Simulation summary

Sn3CdO4 (space group C2/m)
functional: rev-vdW-DF2
ρ_calc: 6.403 g/cm3
average nearest-neighbour interatomic distance: 2.167 Å
lattice parameter a: 23.43 Å
lattice parameter b: 4.437 Å
c: 5.319 Å
cell angle beta (conventional cell): 92.40 deg

Li3V3NbO8 (space group R-3m)
functional: GGA-PBE
remark: not the ground state
ρ_calc: 4.322 g/cm3
average nearest-neighbour interatomic distance: 2.060 Å
lattice parameter a: 5.911 Å
c: 15.03 Å
⟨d⟩ from the V site to its 6 NNs: 2.062 Å

B6Sb (space group R-3m)
functional: GGA-PBE
ρ_calc: 4.260 g/cm3
average nearest-neighbour interatomic distance: 1.818 Å
lattice parameter a: 6.463 Å
c: 12.07 Å
⟨d⟩ from the Sb site to its 3 NNs: 2.173 Å

Zn₂SeTe (space group P4̄m2)
functional: GGA-PBE
ρ_calc: 5.296 g/cm3
average nearest-neighbour interatomic distance: 2.550 Å
lattice parameter a: 4.221 Å
c: 5.937 Å
⟨d⟩ from the Zn site to its 4 NNs: 2.582 Å

Li₄WO₄ (space group I4/m)
functional: GGA-PBEsol
ρ_calc: 5.036 g/cm3
average nearest-neighbour interatomic distance: 1.899 Å
lattice parameter a: 7.708 Å
c: 3.059 Å
⟨d⟩ from the W site to its 4 NNs: 1.919 Å

anatase-type stannic oxide
functional: GGA-PBEsol
ρ_calc: 6.050 g/cm3
average nearest-neighbour interatomic distance: 2.065 Å
lattice parameter a: 4.015 Å
c: 10.27 Å
⟨d⟩ from the Sn site to its 5 NNs: 2.068 Å
measured: SnO2 (cassiterite, P42/mnm): density = 6.99 g/cm³ (pure material)

In₂B₂N₃As (space group Cm)
functional: GGA-PBE
ρ_calc: 5.865 g/cm3
average nearest-neighbour interatomic distance: 1.758 Å
lattice parameter a: 12.15 Å
lattice parameter b: 3.371 Å
c: 5.618 Å
cell angle beta (conventional cell): 115.0 deg

In₂B₃N₅ (space group Fmm2)
functional: rev-vdW-DF2
ρ_calc: 4.781 g/cm3
average nearest-neighbour interatomic distance: 1.574 Å
lattice parameter a: 6.301 Å
lattice parameter b: 14.25 Å
c: 5.138 Å
⟨d⟩ from the In site to its 3 NNs: 2.031 Å

HfZr₂SiO₈ (space group P4̄m2)
functional: GGA-PBE
ρ_calc: 6.527 g/cm3
average nearest-neighbour interatomic distance: 1.989 Å
lattice parameter a: 3.499 Å
c: 10.74 Å
⟨d⟩ from the Si site to its 4 NNs: 1.915 Å

MnFePd (space group P3m1)
functional: GGA-PBEsol
remark: not the ground state
ρ_calc: 9.041 g/cm3
average nearest-neighbour interatomic distance: 2.573 Å
lattice parameter a: 2.707 Å
c: 6.287 Å
⟨d⟩ from the Pd site to its 12 NNs: 2.678 Å

zinc-blende TiC (space group F-43m)
functional: GGA-PBEsol
ρ_calc: 3.864 g/cm3
average nearest-neighbour interatomic distance: 2.029 Å
lattice parameter a: 4.687 Å
⟨d⟩ from the Ti site to its 4 NNs: 2.029 Å
measured: TiC (cubic, Fm-3m): density = 4.92 g/cm³ (theoretical)

ReWMo₂O₁₂ (space group Imm2)
functional: DFT-LDA
ρ_calc: 5.819 g/cm3
average nearest-neighbour interatomic distance: 1.821 Å
lattice parameter a: 7.485 Å
lattice parameter b: 7.488 Å
c: 7.678 Å
⟨d⟩ from the Re site to its 6 NNs: 1.874 Å

La5Sn3 (space group P63/mcm)
functional: r2SCAN meta-GGA
ρ_calc: 6.284 g/cm3
average nearest-neighbour interatomic distance: 3.306 Å
lattice parameter a: 9.519 Å
c: 7.076 Å
mean first-shell distance at the La site: 3.486 Å

bcc gold
functional: GGA-PBEsol
ρ_calc: 18.84 g/cm3
average nearest-neighbour interatomic distance: 2.825 Å
lattice parameter a: 3.262 Å
⟨d⟩ from the Au site to its 8 NNs: 2.825 Å
measured: Au (fc cubic, Fm-3m): density = 19.3 g/cm³ (293 K)

thallium gallium telluride (space group R3̄m)
functional: GGA-PBE
ρ_calc: 7.316 g/cm3
average nearest-neighbour interatomic distance: 3.013 Å
lattice parameter a: 4.204 Å
c: 23.55 Å
⟨d⟩ from the Tl site to its 6 NNs: 3.382 Å

W2SeTe3 (space group P3m1)
functional: PBE+D3(BJ)
ρ_calc: 9.946 g/cm3
average nearest-neighbour interatomic distance: 2.665 Å
lattice parameter a: 3.442 Å
c: 13.50 Å
⟨d⟩ from the W site to its 6 NNs: 2.679 Å

InLiO (space group C2/m)
functional: GGA-PBEsol
ρ_calc: 4.699 g/cm3
average nearest-neighbour interatomic distance: 1.972 Å
lattice parameter a: 6.353 Å
lattice parameter b: 7.509 Å
c: 8.422 Å
cell angle beta (conventional cell): 104.2 deg

LaIBr (space group P3̄m1), P-3m1 order with 25% unlike pairs
functional: PBE+D3(BJ)
ρ_calc: 5.334 g/cm3
average nearest-neighbour interatomic distance: 3.106 Å
lattice parameter a: 4.169 Å
c: 28.59 Å

AgCuPdSn (space group F4̄3m)
functional: GGA-PBEsol
ρ_calc: 10.35 g/cm3
average nearest-neighbour interatomic distance: 2.744 Å
lattice parameter a: 6.337 Å
⟨d⟩ from the Pd site to its 8 NNs: 2.744 Å

Ti₃Mo (space group Fm3̄m)
functional: GGA-PBE
ρ_calc: 6.012 g/cm3
average nearest-neighbour interatomic distance: 2.780 Å
lattice parameter a: 6.420 Å
⟨d⟩ from the Ti site to its 8 NNs: 2.780 Å

CaFe₂HfO₆ (space group R32)
functional: GGA-PBEsol
ρ_calc: 6.960 g/cm3
average nearest-neighbour interatomic distance: 1.962 Å
lattice parameter a: 5.327 Å
c: 12.41 Å
⟨d⟩ from the Ca site to its 3 NNs: 2.252 Å

BaReSbBi (space group I4/mmm)
functional: GGA-PBEsol
ρ_calc: 9.655 g/cm3
average nearest-neighbour interatomic distance: 2.996 Å
lattice parameter a: 4.267 Å
c: 24.72 Å
⟨d⟩ from the Ba site to its 12 NNs: 3.659 Å

Ca₂MgZn₃O₆ (space group R3)
functional: GGA-PBE
ρ_calc: 3.926 g/cm3
average nearest-neighbour interatomic distance: 2.028 Å
lattice parameter a: 6.017 Å
c: 16.05 Å
⟨d⟩ from the Ca site to its 4 NNs: 2.233 Å

Sn₄GePb₃ (space group Pm)
functional: GGA-PBE
ρ_calc: 6.454 g/cm3
average nearest-neighbour interatomic distance: 2.848 Å
lattice parameter a: 8.203 Å
lattice parameter b: 4.702 Å
c: 8.267 Å
cell angle beta (conventional cell): 109.4 deg

HfZr2Nb2N5 (space group R3m)
functional: r2SCAN meta-GGA
ρ_calc: 8.982 g/cm3
average nearest-neighbour interatomic distance: 2.237 Å
lattice parameter a: 3.179 Å
c: 39.09 Å
⟨d⟩ from the Zr site to its 6 NNs: 2.285 Å

CaCuNiP₂ (space group I4̄m2)
functional: GGA-PBEsol
ρ_calc: 5.191 g/cm3
average nearest-neighbour interatomic distance: 2.424 Å
lattice parameter a: 3.897 Å
c: 9.446 Å
⟨d⟩ from the Cu site to its 4 NNs: 2.303 Å

NaYbTe₂ (space group R3̄m)
functional: GGA-PBEsol
ρ_calc: 6.277 g/cm3
average nearest-neighbour interatomic distance: 3.061 Å
lattice parameter a: 4.301 Å
c: 22.36 Å
⟨d⟩ from the Te site to its 6 NNs: 3.107 Å

Li₂NbTaO₆ (space group R3̄)
functional: GGA-PBE
ρ_calc: 5.870 g/cm3
average nearest-neighbour interatomic distance: 1.998 Å
lattice parameter a: 5.210 Å
c: 13.85 Å
⟨d⟩ from the Ta site to its 6 NNs: 1.999 Å

CoCdZn₂O₄ (space group Pm)
functional: GGA-PBE
ρ_calc: 5.694 g/cm3
average nearest-neighbour interatomic distance: 2.010 Å
lattice parameter a: 5.444 Å
lattice parameter b: 3.345 Å
c: 5.863 Å
cell angle beta (conventional cell): 90.67 deg

ZrGeSi₂O₈ (space group C2/m)
functional: GGA-PBEsol
ρ_calc: 5.109 g/cm3
average nearest-neighbour interatomic distance: 1.829 Å
lattice parameter a: 8.790 Å
lattice parameter b: 5.810 Å
c: 4.431 Å
cell angle beta (conventional cell): 91.66 deg

SrPbCrNbO₆ (space group F4̄3m)
functional: GGA-PBE
ρ_calc: 7.040 g/cm3
average nearest-neighbour interatomic distance: 2.154 Å
lattice parameter a: 7.966 Å
⟨d⟩ from the Pb site to its 12 NNs: 2.816 Å

Mg₅Zn₃Se₆Te₂ (space group P1), P1 order with 50% unlike pairs
functional: DFT-LDA
ρ_calc: 4.263 g/cm3
average nearest-neighbour interatomic distance: 2.495 Å
lattice parameter a: 7.931 Å
lattice parameter b: 7.954 Å
c: 8.347 Å